amorphous SiO2 with 4.1 OH per nm², band of the Si-O stretch of OH bonded to Si (mixed with the Si-O stretch of O bonded to Hf and Si; 2 modes per cell) at the reacting site after the step O-H* + O-Hf(C5H5)(NMe2)2* → (O)2Hf(C5H5)(NMe2)* + HNMe2 (earlier: HfCp(NMe2)3 binds at O-H and loses NMe2 as HNMe2), 1.5 nm² cell
functional: DFT-PBEsol
remark: one small patch, and a learned potential made the glass; the product may have lower forms
mean length of the stretching bonds: 1.614 Å